HSE06 ΔSCF on r2SCAN+rVV10 geometries predicts that a C atom (bonded to 2 C and O) of intact adsorbed acetylacetone (enol) on pristine p(2×2)-reconstructed Si(100) with buckled dimers (surface coverage 0.85 nm⁻²) (remark: not checked against measurements; at best metastable, as a reacted form is lower; less sure, as electrons probably drifted into a level that the hole pulls down) has a core-level C 1s binding-energy shift (relative to C bonded to O and 2 C in gaseous Hacac, 1.25, 1.43 and 1.50 Å from its heavy neighbours) of -2.02 eV. r2SCAN on r2SCAN+rVV10 geometries predicts that a Ru atom (bonded to 7 C) of intact adsorbed tricarbonyl(1,3-cyclohexadiene)ruthenium on Mo(110) with one threefold-site O atom per two top-layer Mo atoms (2×1 periodicity) (surface coverage 0.89 nm⁻²) (remark: at best metastable, as a reacted form is lower) has a Bader charge of Ru (ground state) of 0.69 e, a Bader charge of Ru (with the core hole, counting its charge) of 0.28 e and an adsorbate's gain of Bader electrons with the core hole (which overstates the charge transfer) of 0.95. ωB97M-V//ωB97X-D3(BJ) gives the gas-phase ion-pair formation e⁻ + PPhCl2 → PCl2⁻ + Ph⁺ + e⁻ (remark: not checked against measurements) a thermochemical threshold energy at 0 K of 9.91 eV. DFT (r2SCAN) gives interstitial F next to interstitial H in monoclinic ZrO2 (P21/c) (charge +1, C1 symmetry, local vibrational mode: the 2nd highest of 2, a bend or wag of H across its bond to O) an isotope shift of the harmonic wavenumber (¹⁸O in place of ¹⁶O at an O 0.97 Å from the defect's H) of -4.4 cm-1. PBE0-D3(BJ)/SMD//B3LYP-D4 predicts that Si nitride Si-N bond cleavage by HF$_2$⁻ (Si(OH)$_3$-NH$_2$ cluster, aqueous phase) (3 additional explicit H₂O, etchant at 1 mol L⁻¹, associative reaction path) (remark: this method missed its lab check) has a Gibbs energy of the reactant complex relative to the separated reactants (25 °C) of 1.8 kJ/mol, a Gibbs energy of the first transition state relative to the separated reactants (Si-F forms, 25 °C) of 31.4 kJ/mol, a Gibbs energy of the intermediate relative to the separated reactants (adduct, 25 °C) of -30.8 kJ/mol, a Gibbs energy of the second transition state relative to the separated reactants (Si-N breaks, 25 °C) of -16.5 kJ/mol and a Gibbs energy of the product complex relative to the separated reactants (25 °C) of -47.2 kJ/mol. PBEsol ΔSCF on r2SCAN+rVV10 geometries predicts that an N atom (bonded to 2 H and N, and to Mg of the surface; one of 2 alike) of intact adsorbed N2H4 on clean (100) surface of MgO (surface coverage 0.71 nm⁻²) (remark: not checked against measurements) has a core-level N 1s binding-energy shift (relative to N bonded to 2 H and N in gaseous N2H4) of -0.26 eV. scalar-relativistic ωB97M-V predicts that an isolated pair of neutral Ni and Sr atoms (lowest electronic state found, classical scattering by the repulsive part of the potential, by centre-of-mass energy) (remark: not checked against measurements) has a momentum-transfer cross section (at 100 eV) of 3.69 Å², a momentum-transfer cross section (at 300 eV) of 2.36 Å², a momentum-transfer cross section (at 1000 eV) of 1.35 Å² and a momentum-transfer cross section (at 3000 eV) of 0.703 Å². rev-vdW-DF2//r2SCAN+rVV10 gives the etch step (*O)2SiF2 + H2O(g) → (*O)SiF2(OH) + *OH (H2O breaking the Si-O back bond; once the site has reacted with 1 HF) on OH-covered amorphous SiO$_2$ (4.1 nm⁻²) (initial bond lengths at one Si site: Si–F 1.57 and 1.58 Å, Si–O 1.59 and 1.61 Å, cell area 1.45 nm²) (remark: not checked against measurements; one patch of a glass that a learned potential made; one site of one small amorphous model; the surface is metastable, as it has a lower form) an adsorption energy before reaction (negative if bound) of -0.67 eV, a reaction energy (from the separated reactants to the product) of -0.13 eV and a reaction energy (from the separated reactants to the product, at the best site found) of -0.46 eV. PBEsol ΔSCF on r2SCAN+rVV10 geometries predicts that an O atom (bonded to C, and to 2 Hf of the surface) of intact adsorbed butanal on amorphous HfO2 with 6.7 OH per nm² (coverage 0.84 per nm²) (remark: its lab check passed, but had no case like this; one small patch, and a learned potential made the glass; a bond of the surface opens) has a core-level O 1s binding energy (from the vacuum level of the adsorbate-free surface, calibrated to one measured line) of 535.98 eV and a core-level O 1s binding-energy shift (relative to the substrate's own line) of 1.47 eV. LC-ωPBE-D3(BJ)/SMD//B3LYP-D4 predicts that peracetic acid-mediated oxidation of the Si–H bond of Si(GeH$_3$)$_2$(OH)-H (a molecular model of SiGe) in water (3 additional explicit water molecules, 1 M etchant, single-step oxidation, alternative to the lowest pathway found) (remark: this method missed its lab check) has a Gibbs energy barrier at 25 °C (largest rise from the reactants or any minimum reached first) of 146.9 kJ/mol. DFT (r2SCAN) predicts that N on O's site in amorphous In-Zn oxide (In:Zn = 2:1) (at an O site originally bonded to In at 2.04 Å, In at 2.05 Å, In at 2.11 Å) (remark: a learned potential made the glass; not checked against measurements, and a related check on crystals missed; a single hole may be bound too weakly; one site in one model; includes a lasting rearrangement of the glass) has a transition level below conduction band (+1/0) of 0.34 eV and a transition level above valence band (+1/0) of 0.48 eV. RPBE predicts that the rock-salt TiN(001) / CsCl-type RuAl(110) junction (bottom layer named first, 4:3 surface-cell coincidence, residual strain ≤ 2.9%, close-packed rows at 11° to those of the preceding crystal) (remark: the same calculation in r2SCAN missed its lab check; an idealized interface) has a work of adhesion (between the lower TiN and the upper RuAl) of 1.54 J/m². r2SCAN-D4//ωB97X-D3(BJ) gives the gas-phase ion-pair formation e⁻ + EtCpH → EtCp⁺ + H⁻ + e⁻ (parent molecule: 1-ethylcyclopentadiene) (remark: not checked against measurements; a ground state's spin is unsure) a thermochemical threshold energy at 0 K of 10.28 eV. hybrid DFT (HSE06) gives cadmium on the copper site ($\mathrm{Cd_{Cu}}$) in cuprite Cu$_2$O (remark: a charge may not be stable; this method missed its lab check) a lowest stable charge of -1 e. transition-state theory on optB88-vdW//r2SCAN+rVV10 predicts that the reaction N-H* + butanal → N-(butanal·H)* on AlN(0001) slab in which three of every four top aluminum atoms carry NH$_2$ and the fourth carries NH$_3$ (cell footprint 1.00 nm², gas pressure set to 10 Pa) (remark: r2SCAN+rVV10 missed its lab check on sticking probabilities; a lower, reacted state exists; the polar slab has an unscreened field; the product can fall back, so it assumes a further step that takes 1 s) has a log10 of the net rate per site in s⁻¹, ignoring competing reactions (150 °C) of -16.9, a log10 of the net rate per site in s⁻¹, ignoring competing reactions (250 °C) of -16.6, a log10 of the net rate per site in s⁻¹, ignoring competing reactions (350 °C) of -16.3 and a log10 of the net rate per site in s⁻¹, ignoring competing reactions (450 °C) of -16.2. LDA on r2SCAN+rVV10 geometries gives the 180° domain boundary on (21$\bar{3}$0) in wurtzite MgSe (array of kinks spaced 2.5 cells apart on an IDB*, wall moves as the kinks move) (remark: not checked against measurements) a wall energy of 93.1 mJ/m² and a barrier for the whole wall to move one step of 60.7 mJ/m². rev-vdW-DF2//r2SCAN+rVV10 predicts that the reaction O-H* + In(acac)3 → O-In(acac)2* + Hacac (first ligand exchange) on a-InGaZnO$_4$ surface, OH coverage 6.9 nm⁻² (A = 1.16 nm² per surface cell) (remark: r2SCAN+rVV10 missed its lab check on barriers; one patch of a glass that a learned potential made) has an overall barrier (largest rise from any state to a later one, desorption included) of 0.62 eV. harmonic transition-state theory on rev-vdW-DF2 gives the reaction Ta(NH2)Cp(CO)* → TaCp(NH)(CO)* + H* on N-terminated ε-TaN(10-11) (remark: this method missed its lab check on barriers) a log10 of the forward rate constant in s⁻¹ (200 °C) of 3.9, a log10 of the forward rate constant in s⁻¹ (300 °C) of 5.6, a log10 of the forward rate constant in s⁻¹ (400 °C) of 6.7 and a log10 of the backward rate constant in s⁻¹ (300 °C, per site at unit coverages) of -1.9. HISS gives a V_O–2H complex near the a-Al$_2$O$_3$/bixbyite In$_2$O$_3$(001) interface (depth in a-Al$_2$O$_3$ = 5.2 Å, relative to interface 1) (remark: one site in one model; one charge is only metastable; the same calculation in HSE06 missed its lab check) a transition level above valence band of bixbyite In2O3 (+2/0) of 4.30 eV. HSE06 + transition-state theory with r2SCAN prefactors predicts that H interstitial in an amorphous In-Ga mixed oxide (In:Ga = 1:1 by moles of metal) (realization no. 4 of the 180-atom cell) (remark: a learned potential made the glass; the activation energy is too high, to judge by measurements) has an activation energy of the defect's diffusivity (charge +1, 100 to 400 °C) of 1.29 eV and a log10 of the diffusivity's Arrhenius prefactor in cm²/s (charge +1, 100 to 400 °C) of -1.1. PBE0-D3(BJ)//ωB97X-D3(BJ) gives the gas-phase DEA reaction SiHF$_2$Br + e⁻ → SiF$_2$Br⁻ + H (remark: not checked against measurements) a thermochemical threshold energy at 0 K of 1.21 eV. ωB97M-V//ωB97X-D3(BJ) gives the gas-phase dissociative ionization e⁻ + HfCl3(OEt) → HfCl2(OEt) + Cl⁺ + 2 e⁻ (remark: not checked against measurements) a thermochemical threshold energy at 0 K of 18.30 eV. hybrid DFT (HSE06) gives Ge$_4$Lu$_3$ (Cmcm) (r²SCAN geometry, a < b < c setting) a ballistic conductance per area (across the (111) plane) of 0.307 ×10¹⁵ S/m². r2SCAN+rVV10//rev-vdW-DF2 gives SiH3 adsorbed on Si-terminated tetragonal MoSi2(112) precovered with 4.0 N(CH3)2 per nm² (in-plane cell area 1.24 nm²) (remark: the same calculation in rev-vdW-DF2 missed its lab check on clean surfaces; an adsorbed state may be short-lived) a formation energy (against SiH4(g) and H2(g)) of -0.36 eV and a change in adsorption energy from the clean surface (positive if weaker) of 0.49 eV.